First-principles data

A (001) film of ZnWO4 (about 8 Å thick ({101} on the underlying tetragonal axes), with Se for the outermost O) was studied in DFT-PBEsol, where its EA equals 5.69 eV.

A (0 0 1)-oriented surface of rock-salt silver(I) bromide (thickness t = 14.2 Å) was studied in DFT (r2SCAN), where its EA equals 4.25 eV. Measurements on AgBr (Fm-3m) find an electron affinity of 3.5 eV (p-type).

A sheet of MgV2O2F8 was studied in SOGGA, where its EA equals 6.25 eV.

Within hybrid DFT (HSE06), a (1 0 0)-oriented surface of MnInF₃ [Ama2] (thickness t = 8.1 Å) (remark: not the ground state) is found to have an EA of 2.40 eV.

Within hybrid DFT (HSE06), a (100) film of CaRbSb (ca. 11 Å thick, outermost calcium exchanged for barium) is found to have an EA of 1.55 eV.

Within DFT (LDA), a (1 0 0)-oriented surface of K₃H₂F [Immm] (thickness t = 5.8 Å) is found to have an EA of 0.61 eV.

Within hybrid DFT (HSE06), a (11-20)-oriented surface of KGeVCl₆ [P312] (thickness t = 9.8 Å) is found to have an EA of 4.90 eV.

Within DFT-PBEsol, a neutral Br vacancy (next to 1 Ca and 2 Pb) in a sheet of CaPb2Br6 (27-atom cell) (remark: doubtful) is found to have an EA of 4.35 eV.

The (010) surface of LiMgCl2Br [P21/m] (7.5 Å film) was studied in DFT (r2SCAN), where its EA equals 2.21 eV.

The (110) surface of CoAsO4 [Imma] (10.0 Å film) was studied in HSE12, where its EA equals 4.07 eV.

Within hybrid DFT (HSE06), the (11-20) surface of CsHgTlCl6 [P312] (3.4 Å film) is found to have an EA of 3.74 eV.

A sheet of Ga2SeS was studied in DFT-PBEsol, where its EA equals 3.73 eV.

A (11-20) film of BeRb₄P₂ (~9 Å thick, indexed on the ordered crystal's axes, outermost Be replaced by Mg) was studied in HSEsol, where its EA equals 2.14 eV.

A (1 0 0)-oriented surface of strontium selenite [Pnma] (thickness t = 12.5 Å) was studied in TM (remark: doubtful: the run may have ended in a false, metastable or unconverged electronic or spin state), where its EA equals 2.85 eV.

Within HSE06+D3, a sheet of ZrSHCl [R3m] (1 ML) (remark: doubtful) is found to have an EA of 4.21 eV.

A (11-20)-oriented surface of PbFrCO₃F [P-6m2] (thickness t = 10.8 Å) was studied in r²SCAN+rVV10, where its EA equals 1.70 eV.

A (1 1 0)-oriented surface of In₂Ba₃Ge₄ [C2/m] (thickness t = 8.4 Å) was studied in hybrid DFT (HSE06), where its EA equals 2.59 eV.

Within hybrid DFT (HSE06), a Se substitutional on Te in a sheet of germanium monotelluride (x_Se = 11.1%) (remark: doubtful) is found to have an EA of 3.55 eV.

Within DFT (LDA), a (010) film of Ge₉C (slab thickness of about 8 Å) is found to have an EA of 4.64 eV.

Within HLE17, a sheet of C₃NH₅Br [P-1] (1 ML) is found to have an EA of 4.20 eV.

Within DFT-PBEsol, a (0 1 0)-oriented surface of Si₂GeN₄ [P2₁/m] (thickness t = 4.4 Å) is found to have an EA of 5.25 eV.

Within HSE06+D3, a sheet of 12H-CdI2 [P-3m1] (1 layer) is found to have an EA of 3.54 eV.

Within hybrid DFT (HSE06), a neutral Bi vacancy in a sheet of NiBi2F8 (33-atom cell) (remark: doubtful: the cell isn't fully relaxed) is found to have an EA of 7.32 eV.

Within LDA+U+SOC, a sheet of uranyl metaborate [C2] (1 ML) is found to have an EA of 4.75 eV.

A (0 1 0)-oriented surface of ZnCd₃S₃Se [Cm] (thickness t = 8.1 Å) was studied in hybrid DFT (HSE06), where its EA equals 3.78 eV.

Within hybrid DFT (HSE06), a (1 0 0)-oriented surface of Ga₂BAs₂Sb [Imm2] (thickness t = 7.8 Å) is found to have an EA of 4.24 eV.

Within HISS, a (11-20)-oriented surface of Cs₃Cl₂Br [P-3m1] (thickness t = 12.4 Å) is found to have an EA of 1.05 eV.

Within HSE12s, the (010) surface of Ca5S4Se [C2/m] (8.0 Å film) is found to have an EA of 1.94 eV.

A sheet of SbAsO₃ was studied in hybrid DFT (HSE06), where its EA equals 1.39 eV.

A sheet of MoSeTe [Pnnm] (1 ML) was studied in HSEsol, where its EA equals 3.59 eV.

Within hybrid DFT (HSE06), a (1 1 0)-oriented surface of CrGeO₄ [I4₁md] (thickness t = 8.8 Å) (remark: doubtful) is found to have an EA of 7.96 eV.

A (11-20)-oriented surface of Ti₂WSiC₄ [P3m1] (thickness t = 4.8 Å) was studied in DFT (r2SCAN), where its EA equals 3.79 eV.